Formula; Space group; System; Theory; Remark; Result
Mo2N; I41/amd; Ge on N's site; DFT (r2SCAN); "not checked against measurements; the host's order may not be its lowest; the perfect host can distort, which makes this less sure; the ideal crystal is unstable in this method"; solution energy of Ge relative to bulk Ge and N₂ 4.75 eV
OH/4H-SiC(0001) (1 ML, Si on-top sites); -; band of the bend of OH bonded to Si (9 modes per cell) at the reacting site before the step O-H* + MoO2Cl2 → O-MoO2Cl* + HCl, 1.0 nm² cell; rev-vdW-DF2; an idealized termination; intensity-weighted band center in the harmonic approximation 1036 cm^-1
gas-phase ligand exchange VOCl₃ + CH₃CH(CH₃)OH → VO(CH₃CH(CH₃)O)Cl₂ + HCl; -; -; transition-state theory with Eckart tunneling on CCSD(T)//ωB97X-D3(BJ); "the same calculation in ωB97M-V missed its lab check on rates; its basis overbinds saddles with such heavy atoms, so the barrier is probably too low"; "common logarithm of the high-pressure limiting rate coefficient in cm³ molecule⁻¹ s⁻¹ at 100 °C -19.2; common logarithm of the high-pressure limiting rate coefficient in cm³ molecule⁻¹ s⁻¹ at 200 °C -18.4; common logarithm of the high-pressure limiting rate coefficient in cm³ molecule⁻¹ s⁻¹ at 300 °C -17.9; common logarithm of the high-pressure limiting rate coefficient in cm³ molecule⁻¹ s⁻¹ at 400 °C -17.4"
BP (F-43m) with 3.12% of the B atoms replaced by Si (1.3×10²¹ cm⁻³); -; periodic array of neutral dopants, at the undoped r2SCAN lattice, no spin-orbit coupling; TASK on r²SCAN geometries; not checked against measurements; "VBM shift upon doping, with host-core alignment -0.047 eV; remaining spectral weight at the top of the valence band 99 %; Si character of the VBM 1.1 %; ΔEC on doping (host-core aligned) -0.123 eV; retained spectral weight at the conduction band minimum (CBM) 99 %; percentage contribution of silicon to the conduction band minimum (CBM) 3.1 %"
CH₃OH* → CH₃O* + H* on Ir(111) precovered with 7.8 Cl/nm²; -; 1.03 nm² cell; harmonic transition-state theory on optB88-vdW//rev-vdW-DF2; "the same calculation in rev-vdW-DF2 missed its lab check on clean surfaces' barriers; the layer rearranges into a higher form than its reference, and a lower one may exist; the search may have missed a lower arrangement of the layer"; "lg(k_fwd/s⁻¹) at 200 °C -1.0; lg(k_fwd/s⁻¹) at 300 °C 1.4; lg(k_fwd/s⁻¹) at 400 °C 3.2; log10(k_rev/s⁻¹) at 300 °C, per site at unit coverages 8.5; log10 of the reactive uptake coefficient at 300 °C, excluding site blocking by the layer -10.3"
rhombohedral YOF; -; Fe-on-Y substitution; DD-RSH-CAM; "less sure for a partly filled d or f shell; the carriers may be the host's own; a charge may not be stable; the host's gap may be too wide; this method missed its lab check"; "(3+/2+) defect level above the top of the valence band 1.26 eV; (3+/2+) defect level below the bottom of the conduction band 7.26 eV; (2-/3-) defect level above the top of the valence band 7.97 eV; (2-/3-) defect level below the bottom of the conduction band 0.55 eV"
β-Ga₂O₃; -; Sn-on-Ga substitution adjacent to a C-on-O substitution, charge -1, on the O site with 4 Ga at 1.87 to 2.07 Å and the Ga site with 6 O at 1.94 to 2.07 Å, atom: Sn with 1 C at 2.06 Å and 5 O at 2.06 to 2.21 Å, part of the defect; HSE06 ΔSCF on r²SCAN geometries; such values missed their lab check, which had only other elements; Sn 3d BE shift referenced to the tin-on-gallium defect with charge +1 -1.79 eV
Al_Si near the SiO₂/Al₀.₂₅Ga₀.₇₅N polar-face interfaces; -; 5.9 Å into the amorphous SiO2 from interface 1, the metal face, (0001), of Al0.25Ga0.75N against SiO2, at a site bonded to 4 O; TASK; "one site in one model; shallow levels aren't counted"; thermodynamically stable charge state for all Fermi levels in the Al₀.₂₅Ga₀.₇₅N gap -1 e
bare Ru(0001); -; band of the antisymmetric C-H stretch of CH3 bonded to O (2 modes per cell) at the reacting site before the step OMe* → H2C=O* + H* (earlier: OMe is adsorbed alone), 1.0 nm² cell; rev-vdW-DF2; not checked against measurements; IR intensity per cell with the field normal to the surface 0.0 km/mol
Zn_Si substitutional defect near the amorphous SiO₂–amorphous InGaZnO₄ interface, model 2; -; 1.6 Å into the amorphous SiO2 from interface 2, at a site bonded to 4 O, Fermi level at the VBM of amorphous InGaZnO4, against hcp Zn and Si; hybrid DFT (HSE06); "one site in one model; includes a wider rearrangement of the stack; a hybrid's energy for a metal is a doubtful reference; not checked against measurements"; formation energy for a defect charge of -1 8.98 eV
Li interstitial near the amorphous Al₂O₃/amorphous InGa₃Zn₂O₈ interface; -; 0.6 Å into the amorphous Al2O3 from interface 2, bonded to 1 Al + 5 O at charge +1; hybrid DFT (HSE06); "one site in one model; shallow levels aren't counted"; stable defect charge from VBM to CBM of amorphous InGa₃Zn₂O₈ 1 e
gaseous MoCl2(OH); -; name: dichloro(hydroxo)molybdenum; binary-encounter-Bethe (BEB) theory on G0W0 levels//ωB97X-D3(BJ); not checked against measurements; "70 eV total electron ionisation (EI) cross-section 14.1 Å²; 100 eV total electron ionisation (EI) cross-section 13.7 Å²; 200 eV total electron ionisation (EI) cross-section 10.9 Å²; 500 eV total electron ionisation (EI) cross-section 6.39 Å²; 1000 eV total electron ionisation (EI) cross-section 3.87 Å²"
Ta solutes at the symmetric Σ3 (111)[11̄0] tilt boundary in bcc W; -; substituting for W, 1.44 solute atoms per nm²; PBEsol + Landauer transport; "the same calculation in r2SCAN missed its lab check on pure metals' clean boundaries; may not be converged"; "solute-induced increase in specific grain boundary resistance -0.040 fΩ m²; resistance–area product (RA) 1.37 fΩ m²; R̄ 56.0 %; conductance per area from the Landauer formula 0.4083 ×10¹⁵ S/m²"
orthorhombic HfO₂; Pca2₁; missing O atom adjacent to a C-on-O substitution, charge +1, spin 1/2, on the O site with 4 Hf at a mean 2.18 Å and the O site with 4 Hf at a mean 2.18 Å, about C1 symmetry, nucleus: Hf with 7 O at 2.02 to 2.25 Å, 4.45 Å from the atom with the most spin; DD-PBE0 on HSE06 geometries; "this charge is never the stable one; the electron may be partly the host's own"; site spin magnetisation (Voronoi-cell integration) 0.007 electrons
amorphous Ta₅₀C₂₅N₂₅ with one Ta atom replaced by Sb; -; mean over sites; RPBE on r²SCAN geometries; "not checked against measurements; a learned potential made the glass; some hops differ from the host atom's; only 1 site gave a value; sites were chosen for an easy hop of the host's atom"; "E_bind to an adjacent Ta vacancy (> 0 for attraction) 0.43 eV; difference in vacancy-mediated diffusion activation energy from Ta self-diffusion, taken as barrier difference less vacancy binding energy -0.73 eV"
transition state of the gas-phase ligand exchange Ir(cod)Cp + AlH3 → IrH(cod) + AlH2Cp; -; "singlet path, step 1 of 2; cod: 1,5-cyclooctadiene"; ωB97X-D3(BJ); -; "absolute value of the imaginary frequency 327 cm^-1; r_Ir–Al (extra reactant–reactant bond) 3.00 angstrom; bond order (Mayer) of the additional Ir···Al bonding interaction between the reactants 0.18; total Hirshfeld charge of the reactant 1 fragment 0.24 e"